Compound	Case	Method	Remark	Transition level above valence band of 4H-SiC (+2/0) [eV]
O vacancy near the interface of nitrided SiO2 on 4H-SiC(11-20)	interface 1, depth 2.0 Å into a-SiO2, 2 silicon neighbors	HISS	one site in one model; the same calculation in HSE06 missed its lab check	0.16